Computed values

Compound; Space group; Method; Remark; Result; experimental value
tetragonal Ag₃Zn₂; I4/mmm, tetragonal; DFT (r2SCAN); metallic, and in good metals electrons carry most of the heat; "Pugh's ductility index (B/G) 4.63; speed of longitudinal sound waves 3.78 km s⁻¹; shear sound velocity 1.55 km s⁻¹; mean sound speed 1.75 km s⁻¹; Debye temperature 208 K; minimal lattice thermal conductivity (k_min) 0.61 W/(m·K)"; -
monoclinic CaAg₃Au₂; C2/m, monoclinic; DFT (r2SCAN); -; "colour parameter L* 89; a* -1; CIE b* 8; C*ab 8"; -
gasparite-(Ce) (CeAsO₄); -; r²SCAN+U shifted to the HSE06 gap; -; "static refractive index n(0) 1.81; high-frequency dielectric constant ε∞ 3.28; optical constant n at 589 nm 1.83; double refraction at long wavelengths 0.041; Δn(589 nm) 0.041; Abbe number 60"; refractive index 1.92 (gasparite, monazite type, at 589 nm, greatest principal value, natural mineral)
Cu2HfSeS2; C2/m; r²SCAN shifted to the HSE06 gap; -; "computed optical absorption onset relative to Eg 0.65 eV; direct optical absorption onset E_onset at 10 μm⁻¹ 2.49 eV; absorption coefficient at 589 nm from direct transitions 4.5 per μm; theoretical maximum power conversion efficiency of a 0.5 μm thick solar cell from direct absorption 17.4 %"; -
trigonal CaMg₂(PO₄)₂; P3̄, trigonal; DFT (r2SCAN); -; r2SCAN Eg w/o SOC 5.67 eV; -
triclinic MgV₄O₁₀·4H₂O; P1̄, triclinic; r²SCAN+U; -; net magnetic moment μ 0.07 μB/atom; -
orthorhombic Ba₂Zn₃Ge₅; Ibam, orthorhombic; DFT (r2SCAN); -; "interband part of Im ε(ω) at a photon energy of 3 eV 18; interband part of Im ε(ω) at a photon energy of 5 eV 6.9"; -
trigonal Ba₃In₂PuO₉; P3̄m1, trigonal; r²SCAN+U; -; "minimum Pu–O interatomic distance 2.06 angstrom; minimum In–O interatomic distance 2.10 angstrom; minimum Ba–O interatomic distance 2.85 angstrom"; -
orthorhombic ordered Ba₀.₅Ca₀.₅Ge₂; Immm, orthorhombic; DFT (r2SCAN); -; "interband part of Im ε(ω) at a photon energy of 0.5 eV 44; interband part of Im ε(ω) at a photon energy of 0.75 eV 30; interband part of Im ε(ω) at a photon energy of 1 eV 17; interband part of Im ε(ω) at a photon energy of 1.25 eV 16; interband part of Im ε(ω) at a photon energy of 1.5 eV 9.7; interband part of Im ε(ω) at a photon energy of 2 eV 8.6"; -
tetragonal Ba₅Pd₂Ga; I4/mcm, tetragonal; DFT (r2SCAN); -; DOS at EF 0.59 per eV per atom; -
monoclinic KNbBr₆; C2/c, monoclinic; hybrid DFT (HSE06); -; "computed Eg (direct) 2.36 eV; computed SOC-corrected band gap 2.22 eV"; -
Au5Si2Te7; C2; r²SCAN+rVV10; -; "average atomic basin volume of gold from Bader analysis 28.3 Å3; average atomic basin volume of silicon from Bader analysis 18.1 Å3; average atomic basin volume of tellurium from Bader analysis 32.6 Å3"; -
triclinic CsPbMnCl₆; P1, triclinic; hybrid DFT (HSE06); -; "computed Eg (direct) 1.99 eV; computed SOC-corrected band gap 1.90 eV"; -
monoclinic CrV₂Te₆; C2/m, monoclinic; r²SCAN+rVV10; -; "absolute value of the nuclear quadrupole coupling constant of chromium 4.06 MHz; highest Cr NQR frequency 2.18 MHz"; -
tetragonal ZrPt₅Si; P4/mmm, tetragonal; DFT (r2SCAN); -; "reflectance at 450 nm 62 %; reflectance at 550 nm 57 %; reflectance at 633 nm 59 %; reflectance at 650 nm 60 %"; -
hexagonal Sc₃NiIn; P6₃/mmc, hexagonal; DFT (r2SCAN); -; "second-order elastic constant C11 114 GPa; second-order elastic constant C12 48.1 GPa; second-order elastic constant C13 48.2 GPa; second-order elastic constant C33 146 GPa; second-order elastic constant C44 54.7 GPa"; -
monoclinic C₁₄H₁₀ClN₃Pd; C2/c, monoclinic; r²SCAN+rVV10; -; "hole effective mass at 2 degrees from the crystallographic c direction 3.1 m_0; effective hole mass along a direction tilted 2° from the normal to the b–c plane 21 m_0; hole eff. mass (b direction) 21 m_0"; -
trigonal Nb₃TeICl₆; P3m1, trigonal; r²SCAN+rVV10; -; "modulus of rigidity 14.1 GPa; Young's modulus 35.5 GPa; lateral contraction ratio ν 0.26; crystallographic density Dx 4.36 g/cm3; hydrostatic bulk modulus 19.6 GPa; universal anisotropy index A^U 7.2"; -
monoclinic Cs₂Tl₂Te₂Se; C2/m, monoclinic; r²SCAN+rVV10; -; "volume-normalized absorption cross section of a small nanosphere in water (400–700 nm) 19 μm²/μm³; volume-normalized absorption cross section of a small nanosphere in water (700–1350 nm) 2.2 μm²/μm³"; -
WCuAl2; Cmmm; DFT (r2SCAN); -; "per-atom electron population of the occupied W(5d) states 5.3; EF-referenced center of mass of the occupied W 5d partial DOS -2.66 eV; per-atom electron population of the occupied Cu(3d) states 9.7; EF-referenced center of mass of the occupied Cu 3d partial DOS -3.68 eV; per-atom electron population of the occupied Al(3p) states 2.3; EF-referenced center of mass of the occupied Al 3p partial DOS -4.30 eV"; -
tetragonal ordered Hf₀.₅Zr₀.₅Rh₃; P4/mmm, tetragonal; DFT (r2SCAN); -; "colour parameter L* 76; a* 19; CIE b* -4; C*ab 19"; -
tetragonal Y₂Pd₅Ga; I4mm, tetragonal; DFT (r2SCAN); -; "per-atom electron population of the occupied Y(4d) states 1.9; EF-referenced center of mass of the occupied Y 4d partial DOS -3.25 eV; per-atom electron population of the occupied Pd(4d) states 9.3; EF-referenced center of mass of the occupied Pd 4d partial DOS -3.38 eV; per-atom electron population of the occupied Ga(4s) states 1.2; EF-referenced center of mass of the occupied Ga 4s partial DOS -6.69 eV"; -
Sr3La2PuN6; C2/m; r²SCAN shifted to the HSE06 gap; -; "n at 589 nm along the indicatrix axis 13° from the crystallographic c axis 2.73; refractive index n along [010] at λ = 589 nm 2.98; refractive index at 589 nm for light polarized at 33° to a 3.14"; -
triclinic RhV₄S₈; P1̄, triclinic; DFT (r2SCAN); -; "average atomic basin volume of rhodium from Bader analysis 14.1 Å3; average atomic basin volume of vanadium from Bader analysis 9.1 Å3; average atomic basin volume of sulfur from Bader analysis 21.4 Å3"; -